Q: What does r2SCAN give for SrIrZnO5 (#15)?
A: The density of electronic states g(E) within roughly 0.4 eV on either side of the Fermi level is 0.216 states/eV per atom, the spin polarisation in the vicinity of the Fermi level is 30.76 % and the largest on-site spin moment is 1.273 Bohr magnetons.

Task: estimate the PBEsol result for the (100) face of Zr4NiGa (#97) (6.7 Å film).
Answer: surface energy 2.0 J/m²

Task: estimate the PBEsol result for Mo_Ta (site 1 of 2) in Ta3Nb4 (#139) (1 in 15).
Answer: density of electronic states g(E) within roughly 0.4 eV on either side of the Fermi level 1.329 states/eV per atom

Task: estimate the LDA result for the (10-10) face of Y3Pd2Sn3 (#189) (19.6 Å film) (remark: doubtful).
Answer: density of electronic states g(E) within roughly 0.2 eV on either side of the Fermi level 0.621 states/eV per atom

Q: What does vdW-DF2 give for F_i^{0} in BiSF (#62) (24-atom cell)?
A: The cell spin magnetic moment is 1 Bohr magnetons and the largest on-site spin moment is 0.536 Bohr magnetons.

Q: What does BEEF-vdW give for Y_i^{0} in YZnGa2 (#123) (32-atom cell)?
A: The density of electronic states g(E) within roughly 0.4 eV on either side of the Fermi level is 0.455 states/eV per atom.

Task: estimate the r2SCAN result for V_P^{0} (site 4 of 4) in InGaP2 (#115) (32-atom cell) (remark: doubtful: the cell, or its vacuum, may be too small for this result).
Answer: avg. 1NN radial relaxation around the defect (+ outward, − inward) -0.098 Å and greatest distance moved by any host atom 0.899 Å

Task: estimate the rVV10 result for As_Se (next to 1 V and 2 Zr) in ZrVSe4 (#10) (12.5% As).
Answer: density of electronic states g(E) within roughly 0.4 eV on either side of the Fermi level 0.518 states/eV per atom, spin polarisation in the vicinity of the Fermi level 45.08 %, cell spin magnetic moment 1.1 Bohr magnetons and largest on-site spin moment 1.142 Bohr magnetons

Q: What does rVV10 give for V_Sb^{0} (3-fold site) in InSb2Se3 (#164) (48-atom cell, from the pure elements)?
A: The formation energy is 1.6 eV.

Task: estimate the r2SCAN result for the (10-10) face of La2PdAl6 (#164) (5.2 Å film).
Answer: work function 2.6 eV

Task: estimate the r2SCAN+D3(BJ) result for Ir3Si7 (#229).
Answer: calculated max. energy gap near EF 0.532 eV and calculated HOMO-LUMO gap 0.532 eV

Task: estimate the r2SCAN+rVV10 result for V_N^{0} (next to 3 Sc and 1 Sn) in MgSc6SnN8 (#111) (32-atom cell, from the pure elements) (remark: doubtful: it includes the strain energy of another functional's geometry).
Answer: formation energy 3.1 eV

Task: estimate the AM05 result for a (100) film of SrZnAsF (about 8 Å thick, with Sb for the outermost As).
Answer: EA 2.3 eV

Q: What does HSE06 give for a neutral In vacancy in CeCu2In (Fm-3m) (32-atom cell)?
A: The largest on-site spin moment is 0.970 Bohr magnetons.

Q: What does MS1 give for the (100) face of AuAg2In (#119) (4.2 Å film) (remark: doubtful: it includes the strain energy of another functional's geometry)?
A: The surface energy is 0.8 J/m².

Q: What does HSE06 give for the (110) surface of Fe5Al4Si (P4/mmm) (4.0 Å film)?
A: The calculated Eg is 0.0 eV.